B5P2As2Sb in I-4m2
functional: SCAN
electron effective mass: 0.33 m0

LiSbTe₂ in No. 166
functional: DFT (PBEsol)
electron effective mass: 0.15 m0

PbGeTi₂O₆ in No. 123
functional: PBE+U
electron effective mass: 0.28 m0

Mo₂SSe₃ in No. 156, under biaxial strain of +1% in the (0001) plane
functional: r²SCAN+D3(BJ)
electron effective mass: 0.66 m0

SnSiO4 in P21, +3.6% uniaxial strain along [100], other dimensions held
functional: DFT (r2SCAN)
electron effective mass: 0.55 m0

SnZrC₂ in No. 115
functional: DFT (PBEsol)
electron effective mass: 0.31 m0

TiAlPbLaO₆ in No. 129
functional: DFT (PBEsol)
remark: doubtful
electron effective mass: 0.59 m0

MgCd2ZnS4 in P3m1
functional: PW91
electron effective mass: 0.18 m0

zirconium oxide in No. 137, +3% [001]/[100] shear strain
functional: DFT (r2SCAN)
electron effective mass: 0.85 m0

LiAgS in No. 63
functional: DFT (PBEsol)
electron effective mass: 0.35 m0

SiO2 in Pccn
functional: DFT (PBEsol)
electron effective mass: 0.51 m0
expt.: SiO2 (amorphous): electron mass 0.5 m_e (film, tunnelling effective mass, thermally grown thin oxide, Fowler-Nordheim tunnelling)

GeBi₂Te₄, two-dimensional (2D) nanosheet, +2% uniaxial strain along the shortest lattice vector
functional: GLLB-SC
electron effective mass: 0.14 m0

lead zirconate titanate 50/50 in No. 123, at 2.5 GPa
functional: DFT (PBEsol)
remark: doubtful
electron effective mass: 0.27 m0

WSn₂SiO₈ in No. 160
functional: DFT (PBEsol)
electron effective mass: 0.67 m0

Mg₂PCl in No. 160
functional: PBE+D3
remark: doubtful: the gap is so narrow that the bands may be inverted
electron effective mass: 0.18 m0

Zn₂SSe in No. 8
functional: DFT (LDA)
electron effective mass: 0.13 m0

SnGe₄Si in No. 5
functional: mBJ
electron effective mass: 0.11 m0

In₇P₆As in No. 160, under biaxial strain of -0.8% in the (0001) plane
functional: DFT (PBEsol)
remark: doubtful: the gap is so narrow that the bands may be inverted
electron effective mass: 0.03 m0

BST 50/50 in No. 6, at 1.5 GPa
functional: DFT (PBEsol)
electron effective mass: 0.63 m0

HfTiO4 in Pnc2, -2.4% biaxial strain in the (001) plane
functional: DFT (PBEsol)
electron effective mass: 2.15 m0

titanium(IV) bromide in No. 15
functional: DFT (PBE)
electron effective mass: 3.50 m0

GeSnSi₄N₈ in No. 1
functional: GFN1-xTB (tight binding)
electron effective mass: 0.77 m0

Hf3Si3N8 in P-6
functional: DFT (PBEsol)
electron effective mass: 0.43 m0

In₃PAs₂ in No. 21
functional: DFT (r2SCAN)
electron effective mass: 0.03 m0

SnGeO₂ in No. 8
functional: DFT (LDA)
electron effective mass: 0.34 m0

Ag6BiSbSe6 in R3
functional: GLLB-SC
electron effective mass: 0.42 m0

KGaSe2 in I-42d
functional: DFT (PBE)
electron effective mass: 0.30 m0

NaK₄Cl₅ in No. 12, under biaxial strain of +1% in the (001) plane
functional: DFT (PBE)
electron effective mass: 0.45 m0

NbTaLi₂O₆ in No. 83, at 10 GPa
functional: DFT (PBEsol)
electron effective mass: 0.45 m0

ZrAl₂PbO₆ in No. 155
functional: TPSS
electron effective mass: 1.34 m0

GaInO₃ in No. 148, under biaxial strain of +0.8% in the (0001) plane
functional: DFT (PBEsol)
electron effective mass: 0.17 m0

Li2SiO3 in Cmc21
functional: rev-vdW-DF2
electron effective mass: 0.54 m0